Simulation summary

| Compound | Space group | System | Method | Remark | Average Fermi velocity [10⁵ m/s] |
|---|---|---|---|---|---|
| Ba2SrNa | Cmm2 | on the lattice of Ba2SrCa | rev-vdW-DF2 | doubtful | 2.826 |
| Sn2AsS | R-3m, No. 166 | - | DFT (LDA) | doubtful | 6.699 |
| NiAs-type ScTe | - | - | v2-sregTM | doubtful | 2.913 |
| RuCuGa2 | P4/mmm, No. 123 | - | vdW-DF2 | doubtful | 5.185 |
| ScZrRuZn | F-43m, No. 216 | - | hybrid DFT (HSE06) | doubtful | 3.958 |
| LuCoC2 | Amm2, No. 38 | under +2.25% shear between [001] and [010] | hybrid DFT (HSE06) | doubtful | 2.694 |
| Ga2Zn | C2/m | - | hybrid DFT (HSE06) | doubtful | 14.87 |
| AgSb2 | P-3m1 | - | OFR2 | doubtful | 9.121 |